First-principles data

With DFT-HSE06, we obtain for Ba3SrTa2O9 [P63/m] a theoretical Eg of 5.81 eV.